Computed values

We ran r2SCAN meta-GGA on ScZrPd3 in C2/m and found that its E_form is -0.77 eV per atom. We ran r2SCAN meta-GGA on rhombohedral Sc₄Mg₃In in R-3m and found that its E_form is -0.20 eV per atom. We ran r2SCAN meta-GGA on tetragonal VAgGa in P4/nmm and found that its E_form is -0.11 eV per atom. When SrY2Zn3 in P4/mmm is calculated with r2SCAN meta-GGA, the E_form is -0.31 eV per atom.